Computed values

the gas-phase reaction Al(OMe)3 + H2O → Al(OH)(OMe)2 + MeOH was studied in transition-state theory on CCSD(T)//PBE0-D3(BJ) (remark: not checked against measurements; the saddle lies below the separated products; the reactants first form a complex; the barrier from the reactants' complex may be much higher), where its log10 of the rate per molecule in s⁻¹ under 100 Pa of the co-reactant (400 °C) equals 6.9.

the gas-phase reaction Ge(NEt2)4 + HF → GeF(NEt2)3 + HNEt2 was studied in transition-state theory on r2SCAN-D4//PBE0-D3(BJ) (remark: not checked against measurements; the reactants first form a complex; the barrier from the reactants' complex may be much higher), where its log10 of the rate per molecule in s⁻¹ under 100 Pa of the co-reactant (200 °C) equals 2.8, its log10 of the rate per molecule in s⁻¹ under 100 Pa of the co-reactant (300 °C) equals 2.6 and its log10 of the rate per molecule in s⁻¹ under 100 Pa of the co-reactant (400 °C) equals 2.5.

Within transition-state theory on CCSD(T)//PBE0-D3(BJ), the gas-phase reaction GeCp2 + H2O → GeCp(OH) + CpH (remark: not checked against measurements; the barrier from the reactants' complex may be much higher) is found to have a log10 of the rate per molecule in s⁻¹ under 100 Pa of the co-reactant (200 °C) of -5.1, a log10 of the rate per molecule in s⁻¹ under 100 Pa of the co-reactant (300 °C) of -3.8 and a log10 of the rate per molecule in s⁻¹ under 100 Pa of the co-reactant (400 °C) of -2.9.

Within transition-state theory on ωB97M(2)//PBE0-D3(BJ), the gas-phase reaction Sb(NEtMe)3 + NH3 → Sb(NH2)(NEtMe)2 + HNEtMe (remark: not checked against measurements; the barrier from the reactants' complex may be much higher) is found to have a log10 of the rate per molecule in s⁻¹ under 100 Pa of the co-reactant (200 °C) of -7.3, a log10 of the rate per molecule in s⁻¹ under 100 Pa of the co-reactant (300 °C) of -5.7 and a log10 of the rate per molecule in s⁻¹ under 100 Pa of the co-reactant (400 °C) of -4.5.

the gas-phase reaction SiMe3(NMe2) + H2O → SiMe2(NMe2)(OH) + CH4 was studied in transition-state theory on CCSD(T)//PBE0-D3(BJ) (remark: not checked against measurements; the barrier from the reactants' complex may be much higher), where its log10 of the rate per molecule in s⁻¹ under 100 Pa of the co-reactant (200 °C) equals -19.8, its log10 of the rate per molecule in s⁻¹ under 100 Pa of the co-reactant (300 °C) equals -16.0 and its log10 of the rate per molecule in s⁻¹ under 100 Pa of the co-reactant (400 °C) equals -13.4.

the gas-phase reaction Pd(dmap)2 + H2O → Pd(OH)(dmap) + Hdmap (dmap: 1-dimethylamino-2-propoxo) was studied in transition-state theory on r2SCAN-D4//PBE0-D3(BJ) (remark: not checked against measurements; the saddle lies below the separated products; the barrier from the reactants' complex may be much higher), where its log10 of the rate per molecule in s⁻¹ under 100 Pa of the co-reactant (200 °C) equals -8.7, its log10 of the rate per molecule in s⁻¹ under 100 Pa of the co-reactant (300 °C) equals -5.4 and its log10 of the rate per molecule in s⁻¹ under 100 Pa of the co-reactant (400 °C) equals -3.0.

Within transition-state theory on r2SCAN-D4//PBE0-D3(BJ), the gas-phase reaction Ti(OtBu)4 + H2O → Ti(OH)(OtBu)3 + tBuOH (remark: not checked against measurements; the saddle lies below the separated products; the barrier from the reactants' complex may be much higher) is found to have a log10 of the rate per molecule in s⁻¹ under 100 Pa of the co-reactant (200 °C) of -0.7, a log10 of the rate per molecule in s⁻¹ under 100 Pa of the co-reactant (300 °C) of -0.4 and a log10 of the rate per molecule in s⁻¹ under 100 Pa of the co-reactant (400 °C) of -0.1.

Within transition-state theory on PBE0-D3(BJ), the gas-phase reaction Sc(OtBu)3 + NH3 → Sc(NH2)(OtBu)2 + tBuOH (remark: not checked against measurements; the saddle lies below the separated products; the reactants first form a complex; the barrier from the reactants' complex may be much higher) is found to have a log10 of the rate per molecule in s⁻¹ under 100 Pa of the co-reactant (200 °C) of -0.3, a log10 of the rate per molecule in s⁻¹ under 100 Pa of the co-reactant (300 °C) of 1.2 and a log10 of the rate per molecule in s⁻¹ under 100 Pa of the co-reactant (400 °C) of 2.3.

the gas-phase reaction SiH3(NMe2) + H2O → SiH2(NMe2)(OH) + H2 was studied in transition-state theory on r2SCAN-D4//PBE0-D3(BJ) (remark: not checked against measurements; the barrier from the reactants' complex may be much higher), where its log10 of the rate per molecule in s⁻¹ under 100 Pa of the co-reactant (200 °C) equals -10.4, its log10 of the rate per molecule in s⁻¹ under 100 Pa of the co-reactant (300 °C) equals -8.2 and its log10 of the rate per molecule in s⁻¹ under 100 Pa of the co-reactant (400 °C) equals -6.7.

Within transition-state theory on PBE0-D3(BJ), the gas-phase reaction MoCp(allyl)(CO)2 + H2 → MoCpH(CO)2 + propene (remark: not checked against measurements; oxidative addition wasn't searched) is found to have a log10 of the rate per molecule in s⁻¹ under 100 Pa of the co-reactant (200 °C) of -17.7, a log10 of the rate per molecule in s⁻¹ under 100 Pa of the co-reactant (300 °C) of -13.9 and a log10 of the rate per molecule in s⁻¹ under 100 Pa of the co-reactant (400 °C) of -11.2.

Within transition-state theory on ωB97M-V//PBE0-D3(BJ), the gas-phase reaction BiEt3 + H2O → BiEt2(OH) + C2H6 (remark: not checked against measurements; the barrier from the reactants' complex may be much higher) is found to have a log10 of the rate per molecule in s⁻¹ under 100 Pa of the co-reactant (200 °C) of -15.0, a log10 of the rate per molecule in s⁻¹ under 100 Pa of the co-reactant (300 °C) of -11.8 and a log10 of the rate per molecule in s⁻¹ under 100 Pa of the co-reactant (400 °C) of -9.6.

Within transition-state theory on ωB97M(2)//ωB97M-V, the gas-phase reaction MoO2(acac)2 + NH3 → MoO2(NH2)(acac) + Hacac (acac: acetylacetonato) (remark: not checked against measurements; the saddle lies below the separated products; the barrier from the reactants' complex may be much higher) is found to have a log10 of the rate per molecule in s⁻¹ under 100 Pa of the co-reactant (200 °C) of -1.8, a log10 of the rate per molecule in s⁻¹ under 100 Pa of the co-reactant (300 °C) of -1.1 and a log10 of the rate per molecule in s⁻¹ under 100 Pa of the co-reactant (400 °C) of -0.7.

the gas-phase reaction AlHMe2 + NH3 → AlHMe(NH2) + CH4 was studied in transition-state theory on r2SCAN-D4//PBE0-D3(BJ) (remark: not checked against measurements; the barrier from the reactants' complex may be much higher), where its log10 of the rate per molecule in s⁻¹ under 100 Pa of the co-reactant (200 °C) equals 2.6, its log10 of the rate per molecule in s⁻¹ under 100 Pa of the co-reactant (300 °C) equals 2.6 and its log10 of the rate per molecule in s⁻¹ under 100 Pa of the co-reactant (400 °C) equals 2.7.

the gas-phase reaction WOBr4 + NH3 → WOBr3(NH2) + HBr was studied in transition-state theory on ωB97M(2)//ωB97M-V (remark: not checked against measurements; the program warned about an electronic state; the barrier from the reactants' complex may be much higher), where its log10 of the rate per molecule in s⁻¹ under 100 Pa of the co-reactant (200 °C) equals -4.5, its log10 of the rate per molecule in s⁻¹ under 100 Pa of the co-reactant (300 °C) equals -3.3 and its log10 of the rate per molecule in s⁻¹ under 100 Pa of the co-reactant (400 °C) equals -2.5.

Within transition-state theory on CCSD(T)//PBE0-D3(BJ), the gas-phase reaction TiCp2Me2 + NH3 → TiCp2Me(NH2) + CH4 (remark: not checked against measurements; the barrier from the reactants' complex may be much higher) is found to have a log10 of the rate per molecule in s⁻¹ under 100 Pa of the co-reactant (200 °C) of -12.3, a log10 of the rate per molecule in s⁻¹ under 100 Pa of the co-reactant (300 °C) of -9.8 and a log10 of the rate per molecule in s⁻¹ under 100 Pa of the co-reactant (400 °C) of -8.0.

Within transition-state theory on ωB97M-V//PBE0-D3(BJ), the gas-phase reaction B(OtBu)3 + H2O → B(OH)(OtBu)2 + tBuOH (remark: not checked against measurements; the barrier from the reactants' complex may be much higher) is found to have a log10 of the rate per molecule in s⁻¹ under 100 Pa of the co-reactant (200 °C) of -8.4, a log10 of the rate per molecule in s⁻¹ under 100 Pa of the co-reactant (300 °C) of -6.5 and a log10 of the rate per molecule in s⁻¹ under 100 Pa of the co-reactant (400 °C) of -5.2.

the gas-phase reaction HfCp2Cl2 + H2O → HfCpCl2(OH) + CpH was studied in transition-state theory on ωB97M-V//PBE0-D3(BJ) (remark: not checked against measurements; the barrier from the reactants' complex may be much higher), where its log10 of the rate per molecule in s⁻¹ under 100 Pa of the co-reactant (200 °C) equals -7.0, its log10 of the rate per molecule in s⁻¹ under 100 Pa of the co-reactant (300 °C) equals -5.3 and its log10 of the rate per molecule in s⁻¹ under 100 Pa of the co-reactant (400 °C) equals -4.1.

Within transition-state theory on ωB97M-V//PBE0-D3(BJ), the gas-phase reaction La(OEt)3 + H2O → La(OH)(OEt)2 + EtOH (remark: not checked against measurements; the saddle lies below the separated products; the reactants first form a complex; the barrier from the reactants' complex may be much higher) is found to have a log10 of the rate per molecule in s⁻¹ under 100 Pa of the co-reactant (400 °C) of 6.8.

the gas-phase reaction Ga(iPr)3 + NH3 → Ga(iPr)2(NH2) + C3H8 was studied in transition-state theory on CCSD(T)//PBE0-D3(BJ) (remark: not checked against measurements; the barrier from the reactants' complex may be much higher), where its log10 of the rate per molecule in s⁻¹ under 100 Pa of the co-reactant (200 °C) equals -4.8, its log10 of the rate per molecule in s⁻¹ under 100 Pa of the co-reactant (300 °C) equals -3.5 and its log10 of the rate per molecule in s⁻¹ under 100 Pa of the co-reactant (400 °C) equals -2.6.

Within transition-state theory on CCSD(T)//PBE0-D3(BJ), the gas-phase reaction Si(nPr)Cl3 + HF → SiFCl3 + C3H8 (remark: not checked against measurements; the barrier from the reactants' complex may be much higher) is found to have a log10 of the rate per molecule in s⁻¹ under 100 Pa of the co-reactant (200 °C) of -17.8, a log10 of the rate per molecule in s⁻¹ under 100 Pa of the co-reactant (300 °C) of -14.3 and a log10 of the rate per molecule in s⁻¹ under 100 Pa of the co-reactant (400 °C) of -11.8.

Within transition-state theory on ωB97M-V//PBE0-D3(BJ), the gas-phase reaction Al(OtBu)3 + H2O → Al(OH)(OtBu)2 + tBuOH (remark: not checked against measurements; the saddle lies below the separated products; the reactants first form a complex; the barrier from the reactants' complex may be much higher; at the collision or kT/h limit) is found to have a log10 of the rate per molecule in s⁻¹ under 100 Pa of the co-reactant (400 °C) of 6.9.

Within transition-state theory on ωB97M-V//PBE0-D3(BJ), the gas-phase reaction ZrCl4 + HF → ZrFCl3 + HCl (remark: not checked against measurements; the reactants first form a complex; the barrier from the reactants' complex may be much higher) is found to have a log10 of the rate per molecule in s⁻¹ under 100 Pa of the co-reactant (200 °C) of 3.5, a log10 of the rate per molecule in s⁻¹ under 100 Pa of the co-reactant (300 °C) of 3.5 and a log10 of the rate per molecule in s⁻¹ under 100 Pa of the co-reactant (400 °C) of 3.5.

the gas-phase reaction Fe(Me-amd)3 + H2O → Fe(OH)(Me-amd)2 + HMe-amd (Me-amd: N,N'-dimethylacetamidinato) was studied in transition-state theory on ωB97M-V//PBE0-D3(BJ) (remark: not checked against measurements; the saddle lies below the separated products; a ground state's spin is unsure; the barrier from the reactants' complex may be much higher), where its log10 of the rate per molecule in s⁻¹ under 100 Pa of the co-reactant (200 °C) equals -0.2, its log10 of the rate per molecule in s⁻¹ under 100 Pa of the co-reactant (300 °C) equals 0.0 and its log10 of the rate per molecule in s⁻¹ under 100 Pa of the co-reactant (400 °C) equals 0.2.

Within transition-state theory on CCSD(T)//PBE0-D3(BJ), the gas-phase reaction PH2(tBu) + HF → PH(tBu)F + H2 (remark: not checked against measurements; the barrier from the reactants' complex may be much higher) is found to have a log10 of the rate per molecule in s⁻¹ under 100 Pa of the co-reactant (200 °C) of -24.8, a log10 of the rate per molecule in s⁻¹ under 100 Pa of the co-reactant (300 °C) of -20.0 and a log10 of the rate per molecule in s⁻¹ under 100 Pa of the co-reactant (400 °C) of -16.5.

Within transition-state theory on r2SCAN-D4//PBE0-D3(BJ), the gas-phase reaction Ga(iPr-amd) + H2O → Ga(OH) + HiPr-amd (iPr-amd: N,N'-diisopropylacetamidinato) (remark: not checked against measurements; the saddle lies below the separated products; the reactants first form a complex; the barrier from the reactants' complex may be much higher) is found to have a log10 of the rate per molecule in s⁻¹ under 100 Pa of the co-reactant (200 °C) of 3.9, a log10 of the rate per molecule in s⁻¹ under 100 Pa of the co-reactant (300 °C) of 3.5 and a log10 of the rate per molecule in s⁻¹ under 100 Pa of the co-reactant (400 °C) of 3.2.

Within transition-state theory on CCSD(T)//PBE0-D3(BJ), the gas-phase reaction IrH(PF3)4 + NH3 → Ir(NH2)(PF3)4 + H2 (remark: not checked against measurements; a lower saddle may have been missed; the barrier from the reactants' complex may be much higher) is found to have a log10 of the rate per molecule in s⁻¹ under 100 Pa of the co-reactant (200 °C) of -31.3, a log10 of the rate per molecule in s⁻¹ under 100 Pa of the co-reactant (300 °C) of -25.0 and a log10 of the rate per molecule in s⁻¹ under 100 Pa of the co-reactant (400 °C) of -20.7.

Within transition-state theory on ωB97M(2)//PBE0-D3(BJ), the gas-phase reaction Nb(OiPr)5 + H2O → Nb(OH)(OiPr)4 + iPrOH (remark: not checked against measurements; the saddle lies below the separated products; the reactants first form a complex; the barrier from the reactants' complex may be much higher) is found to have a log10 of the rate per molecule in s⁻¹ under 100 Pa of the co-reactant (200 °C) of 3.0, a log10 of the rate per molecule in s⁻¹ under 100 Pa of the co-reactant (300 °C) of 2.7 and a log10 of the rate per molecule in s⁻¹ under 100 Pa of the co-reactant (400 °C) of 2.6.

Within transition-state theory on PBE0-D3(BJ), the gas-phase reaction TiCp(NMe2)3 + NH3 → Ti(NH2)(NMe2)3 + CpH (remark: not checked against measurements; the barrier from the reactants' complex may be much higher) is found to have a log10 of the rate per molecule in s⁻¹ under 100 Pa of the co-reactant (200 °C) of -8.3, a log10 of the rate per molecule in s⁻¹ under 100 Pa of the co-reactant (300 °C) of -6.4 and a log10 of the rate per molecule in s⁻¹ under 100 Pa of the co-reactant (400 °C) of -5.0.

the gas-phase reaction SiH3Me + HF → SiH2MeF + H2 was studied in transition-state theory on CCSD(T)//PBE0-D3(BJ) (remark: not checked against measurements; the barrier from the reactants' complex may be much higher), where its log10 of the rate per molecule in s⁻¹ under 100 Pa of the co-reactant (200 °C) equals -11.1, its log10 of the rate per molecule in s⁻¹ under 100 Pa of the co-reactant (300 °C) equals -8.5 and its log10 of the rate per molecule in s⁻¹ under 100 Pa of the co-reactant (400 °C) equals -6.6.

the gas-phase reaction As(NEt2)3 + H2O → As(NEt2)2(OH) + HNEt2 was studied in transition-state theory on ωB97M(2)//PBE0-D3(BJ) (remark: not checked against measurements; the barrier from the reactants' complex may be much higher), where its log10 of the rate per molecule in s⁻¹ under 100 Pa of the co-reactant (200 °C) equals -6.4, its log10 of the rate per molecule in s⁻¹ under 100 Pa of the co-reactant (300 °C) equals -5.0 and its log10 of the rate per molecule in s⁻¹ under 100 Pa of the co-reactant (400 °C) equals -4.0.

the gas-phase reaction Ta(NEt2)5 + NH3 → Ta(NH2)(NEt2)4 + HNEt2 was studied in transition-state theory on PBE0-D3(BJ) (remark: not checked against measurements; the barrier from the reactants' complex may be much higher), where its log10 of the rate per molecule in s⁻¹ under 100 Pa of the co-reactant (200 °C) equals -2.4, its log10 of the rate per molecule in s⁻¹ under 100 Pa of the co-reactant (300 °C) equals -1.7 and its log10 of the rate per molecule in s⁻¹ under 100 Pa of the co-reactant (400 °C) equals -1.1.

the gas-phase reaction As(NMe2)3 + NH3 → As(NH2)(NMe2)2 + HNMe2 was studied in transition-state theory on CCSD(T)//PBE0-D3(BJ) (remark: not checked against measurements; the barrier from the reactants' complex may be much higher), where its log10 of the rate per molecule in s⁻¹ under 100 Pa of the co-reactant (200 °C) equals -13.1, its log10 of the rate per molecule in s⁻¹ under 100 Pa of the co-reactant (300 °C) equals -10.4 and its log10 of the rate per molecule in s⁻¹ under 100 Pa of the co-reactant (400 °C) equals -8.5.